DFT results

We ran the study of a defect (r²SCAN, against HSE06's band edges) on Mn on Y's site in Ba2Y2O5 (space group C2/m) and found that its E_form (mid-gap Fermi level, growth conditions favoring the defect) is 1.79 eV. We ran r²SCAN on Ti4CuO2 (space group Cmcm) and found that its B0 is 193 GPa. When Zr4ZnGa10Al (space group P4mm) is calculated with r²SCAN+rVV10, the ΔHf is -0.52 eV atom⁻¹. We ran r²SCAN+rVV10, against HSE06's band edges on interstitial Fe in Rb2US4 (space group I4/mmm) and found that its donor transition level below the conduction band minimum is 0.75 eV and its depth ΔE of the deepest defect level from the closer of Ec and Ev is 0.62 eV. We ran a search for surface states (r²SCAN) on MgZrO3 (space group R-3) (remark: may differ on a face or cut of like energy) and found that its calculated total extent of surface states into the band gap is 0.00 eV, its calculated energy by which filled surface states extend into the bandgap is 0.00 eV and its calculated energy depth to which empty surface states extend into the bandgap is 0.00 eV. When Sc2TeSe2 (space group Immm) is calculated with HSE06+D3, the ΔHf is -1.76 eV atom⁻¹. We ran r²SCAN on La6Ir3Ga (space group Amm2) and found that its density is 9.22 g/cm^3, its E_compound − E_competing phases is 103 meV atom⁻¹, its energy of cohesion is 5.40 eV atom⁻¹ and its electronic DOS g(EF) is 0.90 per eV per atom. We ran r²SCAN on the (041) surface of Ca2Zn5Si (space group Cmcm) and found that its vacuum work function is 3.29 eV. When normal spinel MgAl2O4 is calculated with r²SCAN+rVV10 (remark: with most of the surface rearranged), the crystal elongation from the Wulff construction is 1, the ECS flatness is 1, the surface energy weighted by Wulff facet area fractions is 1.673 J/m2 and the formation energy ΔEf for a 5 nm crystallite is -3.166 eV atom⁻¹. In the lab, it shows a mean surface energy of 1.8 J/m² (spinel, surface enthalpy, derived indirectly, oxide melt solution calorimetry). We ran RPBE on PbNd4Te3 (space group Cmmm) and found that its ΔE_N (RPBE) is 0.27 eV. We ran r²SCAN on B2 LuZn (space group Pm-3m) and found that its density is 9.57 g/cm^3, its E_compound − E_competing phases is -64 meV atom⁻¹, its energy of cohesion is 3.26 eV atom⁻¹ and its electronic DOS g(EF) is 0.63 per eV per atom. We ran HSE06 on K2(BF4)F2 (space group Cm) and found that its calculated E_gap is 4.66 eV. When Na2Cu(C3H2O3N3)4·6H2O (space group P-1) is calculated with HSE06, the calculated smallest direct gap is 4.50 eV. When ZnHfN2(11-20) (space group P3m1) is calculated with HSE06, as a correction to r²SCAN+rVV10 (remark: a learned potential puts a cut that couldn't be used 0.16 J/m² lower), the HSE06-calculated ionization energy (IE) is 4.66 eV and the HSE06 electron affinity of the most stable surface is 1.29 eV. We ran r²SCAN+U on MgFe2Ti2Sn(PO4)6(10-14) (space group R3) (remark: may be polar) and found that its E_surf is 0.60 J/m2. When Cs2PtAs2 (space group Cmcm) is calculated with r²SCAN, the magnetic moment per atom is 0.00 μB per atom.